* MgO (space group Fm-3m), recoiling Mg atom, bonded to 6 O, 184-atom cell at 0 K, kicked about 3° off [110], 43° from pointing at a bonded neighbour, on a line that passes 0.1 Å from the Mg atom 3.0 Å ahead, one trajectory after a recoil of 35.7 eV: RPBE on r²SCAN geometries (remark: not checked against measurements) maximum potential energy along the trajectory relative to the perfect crystal 22.99 eV
* one Ir atom filling a single Ni vacancy 0.5 Å beneath the Ni/Si-terminated (111) facet of NiSi, shortest axis b, longest axis c: rev-vdW-DF2 perpendicular height of iridium measured from the outermost atoms of the clean surface -0.40 Å, distance of Ir from the ideal lattice position 0.13 Å, r(Ir–nearest Si) 2.34 Å, r(Ir–nearest Ni) 2.69 Å, Ir Bader charge -1.43 e, largest atomic displacement in the host lattice 0.12 Å
* a-SiO2 with an OH site density of 4.1 sites/nm², MoO2Cl2 adsorbed on a full inhibitor layer of trimethoxy(phenyl)silane (bound by SiPh(OMe)3 + H* → SiC8H11O2* + CH4O; 2.1 per nm²), less one molecule per cell,, at a gas pressure of 10 Pa, in a 1.45 nm² simulation cell: transition-state theory on optB88-vdW//r²SCAN+rVV10 (remark: not checked against measurements; one patch of a glass that a learned potential made; the reference layer relaxed to a lower form; the slab has a lower form; with estimated vibrations) lg θ_eq for molecular adsorption at 400 °C, with no reactions considered -5.7
* amorphous 10:1:1 indium-gallium-zinc oxide, In atom (bonded to 5 O; 3.84 Å from the defect) at interstitial H (charge +1; as a hydroxyl; nearest metals Ga at 2.4 Å, In at 2.6 Å, In at 2.9 Å, In at 3.1 Å and In at 3.3 Å): HSE06 on r²SCAN geometries (remark: such values missed their lab check, which had only other elements; a learned potential made the glass; includes a lasting rearrangement of the glass) indium-115 quadrupolar coupling C_Q 254 MHz
* argutite (GeO2), Ag_Ge defect, lowest-energy structure taken separately for each charge: HSE06 (remark: not checked against measurements) relaxation volume in charge state 0 8.0 Å³
* CaF2-type CoSi2, migration of the Ge_Si–V_Si pair, path: the lowest for long-range travel: PBEsol (remark: a rival form or path lies close; not checked against measurements) volume of migration, defined as +∂E_m/∂p 2.2 Å³, strain derivative of the migration barrier for biaxial strain in the (001) plane (tensile positive), minimum over orientations -108 meV/%, highest slope of migration energy vs. tensile biaxial strain in the (001) plane among hop orientations 37 meV/%, lowest (signed) strain coefficient of the migration energy among orientations, under uniaxial tension along [100] -42 meV/%, highest change in migration barrier per unit tensile strain over all orientations, uniaxial stress along [100] 47 meV/%
* anatase TiO2 (space group I41/amd), Cu on Ti's site, charge 0, spin 3/2, about C2v symmetry, nucleus: O with 2 Ti at 1.90 to 1.94 Å and 1 Cu at 1.99 Å, 1.99 Å from the atom with the most spin, mean of 2 alike: r²SCAN on HSE06 geometries (remark: a lower, rearranged state exists) C_Q(¹⁷O) -3.72 MHz, integrated spin magnetization in the atom's Voronoi volume 0.131 electrons
* InGaZnO4 in the amorphous phase, Ga atom (bonded to 5 O; to 4 O without the defect; 2.32 Å from the defect) at interstitial H (charge +1; as a hydroxyl; nearest metals Ga at 2.3 Å, Zn at 2.6 Å, In at 2.8 Å, In at 2.9 Å and In at 3.0 Å): r2SCAN (remark: not checked against measurements; a learned potential made the glass; includes a lasting rearrangement of the glass; without the cell's charged background, about 0.2 eV higher per unit of positive charge; with the core hole its sign may differ) initial-state Ga 1s core-level shift (CLS) from the mean Ga binding energy in the defect-free film -0.04 eV, initial-state Ga 1s core-level binding energy shift relative to the same atom in the defect-free structure -0.04 eV
* amorphous 1:1:4 indium-gallium-zinc oxide, O atom (bonded to 1 Ga and 3 Zn; 3.62 Å from the defect) at interstitial H (charge -1; as a hydroxyl; nearest metals Zn at 2.5 Å, Zn at 2.5 Å, Zn at 2.5 Å, Zn at 2.6 Å and Zn at 3.1 Å): LAK on r²SCAN geometries (remark: such values missed their lab check; a learned potential made the glass; metals trap two of the electrons, and in HSE06 such forms are almost never as stable as charge +1) ¹⁷O quadrupole coupling C_Q (eQV_zz/h) 1.89 MHz
* borosilicate glass with four B to 15 Si (modelled as Si30B8O72), one Ar atom, at one cell's lowest site, centred 3.57 Å from the nearest atom of the undisturbed glass, closest contact Ar to O 3.58 Å, at rest: r²SCAN+rVV10 (remark: the glass is a bond-switching model) Ar Bader charge 0.00 e, max. atomic displ. (host atoms) 0.01 Å, glass strain energy 0.00 eV
* Ca (space group Im-3m): PBEsol (remark: the lattice has imaginary phonons at 295 K in one or more functionals) lattice constant a 4.3241 Å; vs measured: a = 4.48 Å (β, bcc, high-temperature phase)
* thermal ALD of MoSi2 on Si-terminated hexagonal MoSi2(10-11) from MoO2Cl2, then SiH4, then H2, doses: 10 Pa for 2 s then 100 Pa for 10 s then 100 Pa for 10 s, with 5 s purges: a mean-field microkinetic model on optB88-vdW//rev-vdW-DF2 (worse than guessing on published processes) (remark: this model missed its lab check; some by-products' volatility is assumed; saturation is unsure, as dense layers rebuild the surface; no growth of MoSi2, with solid SiO2 favoured; that may be false, as this functional puts deposition too far uphill) net Mo loading per cycle at T = 400 °C 0.00 atoms/nm², net Si loading per cycle at T = 400 °C 0.00 atoms/nm²
* one absorbed water molecule (undissociated or split into a hydroxyl pair) in an amorphous oxide with cation ratio In:Ga:Zn = 1:1:2, at a site beside a void where it rests at charge 0 as two hydroxyls, with O bonded to Ga at 1.91 Å, In at 2.13 Å, and O bonded to Zn at 1.98 Å, In at 2.21 Å: HSE06 (remark: a learned potential made the glass; not checked against measurements, and a related check on crystals missed; one site in one model; includes a lasting rearrangement of the glass) energy difference ΔE (two hydroxyls minus intact molecule) -0.27 eV
* cubic Mo (space group Im-3m, no. 229), unsupported nanowire of diameter 1.01 nm with its axis along [100], made, 16-atom repeat unit: r2SCAN (remark: not checked against measurements) E − E_bulk per atom at 0 K 1.253 eV per atom, excess energy per unit nominal surface area at 0 K 3.22 J m⁻²
* an extra In atom in hydrogenated amorphous silicon nitride (SiN:H) with 20% H, charge +2, Fermi level at mid-gap, mean over cells' lowest sites: r2SCAN (remark: not checked against measurements; the glass is a bond-switching model; the guest binds to a flaw of the glass in some cells) dissolution energy relative to bulk In 3.31 eV, solution energy relative to a free In atom 0.91 eV
* molecular O2 interstitial defect in amorphous InGaO (In/Ga = 1/1), charge -2, as a peroxide ion, with O bonded to Ga at 1.89 Å, and O bonded to In at 2.17 Å, In at 2.23 Å: r2SCAN (remark: a learned potential made the glass) O–O bond distance 1.490 Å, harmonic wavenumber of the highest localised defect vibration (host immobilised) 874 cm-1, average Bader charge of those O atoms -0.71 e
* O dangling bond (backed by one Si) with added H near the interface of SiO2 on Si(001) (model 2), d_int = 3.8 Å (in a-SiO2, from interface #2): HISS (remark: one site in one model; its depth differs with its charge; a lower structure may be missing; the same calculation in HSE06 missed its lab check) ΔE_pass (molecular H2 reference, E_F at Si midgap, negative if exothermic) -2.42 eV
* β-Si3N4 (space group P6_3/m, no. 176), C_N-O_i associate, charge +1, Cs symmetry, local vibrational mode: the highest of 2, mainly a stretch of O-C: r2SCAN harmonic vibrational wavenumber 1700 cm-1, harmonic LVM frequency (defect carbon as ¹³C instead of ¹²C) 1667 cm-1, ¹⁸O-labelled mode wavenumber in the harmonic approximation (label replacing the ¹⁶O of the defect) 1654 cm-1
* c-Si, Y_Si defect, charge 0, spin 1/2, about C1 symmetry, nucleus: Si with 3 Si at 2.30 to 2.34 Å and 1 Y at 2.70 Å, 5.12 Å from the atom with the most spin: HSE06 (remark: sensitive to the k-mesh) integrated spin magnetization in the atom's Voronoi volume 0.075 electrons, net s-electron spin within the atom's projector augmented-wave sphere 0.003 electrons, spin-up minus spin-down p occupation in the atom's PAW sphere 0.030 electrons
* IrCl on O-precovered Ir(111) (9.7 O/nm²), slab cell with a surface area of 1.03 nm²: r²SCAN+rVV10//rev-vdW-DF2 (remark: the same calculation in rev-vdW-DF2 missed its lab check on clean surfaces; the layer rearranges into a higher form than its reference, and a lower one may exist; the search may have missed a lower arrangement of the layer) formation energy (reference species: Ir(s), HCl(g), H2(g)) 0.44 eV, ΔE_ads relative to the clean surface (positive = weaker adsorption) 0.49 eV
* gas-phase reaction HfCl4 + N2H4 → Hf(NH2NH)Cl3 + HCl: ωB97X-D3(BJ) length of the first reactant's hafnium–chlorine bond undergoing reaction 2.31 Å, Mayer bond order of the first reactant's reacting hafnium–chlorine bond 1.17, Hirshfeld charge of Hf in the first reactant 0.66 e, H–N interatomic distance for the bond undergoing reaction in the second reactant 1.02 Å, Mayer bond order of the reacting H-N bond in the second reactant 0.99
* NbAs (space group I41md), free-standing 1.18 nm thick (001) film, 8 atomic layers, unlike faces with the top one Nb-terminated, with 8.3 O atoms/nm² adsorbed in an ordered layer on the top face, 300 K, current along the more conductive in-plane <100> axis: PBEsol + non-self-consistent spin-orbit coupling on rescaled r²SCAN geometries (remark: not checked against measurements) ballistic conductance per unit width for a Fermi level shift of -0.2 eV 6.69 G₀/nm, ballistic conductance per unit width for a Fermi level shift of -0.1 eV 6.10 G₀/nm, ballistic conductance per unit width for a Fermi level shift of +0.1 eV 4.33 G₀/nm, ballistic conductance per unit width for a Fermi level shift of +0.2 eV 4.56 G₀/nm
* the gas-phase dissociation HfF(NH3)⁺ → Hf(NH3)⁺ + F: ωB97M-V//ωB97X-D3(BJ) (remark: not checked against measurements; spin-contaminated) dissociation energy at 0 K 6.52 eV
* gas-phase dissociation AlMe2Ph → AlMePh + CH3: ωB97M-V//ωB97X-D3(BJ) (remark: not checked against measurements) 0 K bond dissociation energy 3.69 eV
* the gas-phase dissociative ionization e⁻ + HfCl(OMe)2 → Hf(OMe)2 + Cl⁺ + 2 e⁻: PBE0-D3(BJ)//ωB97X-D3(BJ) (remark: not checked against measurements) thermochemical threshold E_th(0 K) 18.20 eV
* SiCl4 adsorbed on the fluorinated α-Al2O3(0001) surface with a bridging F density of 15.3 nm⁻², molecular adsorbate, areal density 0.73 nm⁻²: ωB97M-V//r²SCAN+rVV10 (remark: not checked against measurements) adsorption energy (negative if bound) -0.36 eV
* SiH2Cl adsorbed on Si-terminated ZrSi2(021) (axes c < a < b): rev-vdW-DF2 shortest bond between an Si atom of the adsorbate and an Si atom of the surface 2.32 Å, minimum adsorbate–surface Si–Zr distance 2.99 Å, minimum adsorbate–surface H–Zr distance 2.14 Å, longest intra-adsorbate Si-H bond length 1.56 Å, Si-Cl bond length of the adsorbed species 2.07 Å
* ferroelectric orthorhombic HfO2, C_O-Mg_Hf associate, lowest-energy structure taken separately for each charge: DD-r²SCAN (remark: not checked against measurements) Ω_rel for q = +1 with E_F at the valence-band maximum 1.3 Å³, relaxation volume of the defect with charge +1, electron chemical potential at the CBM 3.1 Å³
* porous organosilicate glass (SiCOH) with two methyl groups to three Si (modelled as Si27C18O45H54), reaction Si-O + H2O → Si-OH + H-O of one molecule with one Si-O bond, lowest found in a search over such bonds: r²SCAN+rVV10 (remark: this method missed its lab check on reaction energies; the glass is a bond-switching model) ΔE_rxn (vs. free molecule + empty glass, negative = favourable) -0.37 eV
* rupture of the Si–N linkage upon HF2⁻ attack on Si(NH2)2(OH)–NHSiH3 (a molecular model of silicon nitride) in aqueous media, with 3 extra explicit water molecules and 1 M etchant, via an associative route other than the lowest route identified: LC-ωPBE-D3(BJ)/SMD//B3LYP-D4 (remark: this method missed its lab check; ωB97M-V's Si-N barriers are far below those from measured etch rates) overall free-energy barrier ΔG‡ (25 °C, largest climb from the reactants or any earlier minimum) 83.1 kJ/mol
* (100) crystal plane of beta-phase ZrF4, as a surface, ligand transfer F* + SiHCl(CH3)2 → Cl* + SiHF(CH3)2, which hands Cl to a top Zr atom (originally bonded to 6 F), 1.54 nm² slab cell: transition-state theory on r²SCAN+rVV10 (remark: this method missed its lab check on barriers) log10 of the rate per empty site in s⁻¹ for gas-phase reactant at 1 Torr crossing the barrier at 150 °C -0.3, log10 of the rate per empty site in s⁻¹ for gas-phase reactant at 1 Torr crossing the barrier at 250 °C -0.3, log10 of the rate per empty site in s⁻¹ for gas-phase reactant at 1 Torr crossing the barrier at 350 °C -0.2, log10 of the kinetic constant in s⁻¹ for the adsorbed molecule passing over the barrier at 150 °C 1.4, log10 of the kinetic constant in s⁻¹ for the adsorbed molecule passing over the barrier at 250 °C 3.4, log10 of the kinetic constant in s⁻¹ for the adsorbed molecule passing over the barrier at 350 °C 4.7
* TiO2 in the anatase structure with Ti-site substitution of 1 Zr per 16 f.u., fully optimized at 0 GPa, space group P-4m2, anatase prototype axes, a ≤ b: LDA (remark: not checked against measurements) lattice constant a 3.756 Å, b 3.756 Å, lattice parameter c 9.548 Å, cell volume per formula unit 33.67 Å³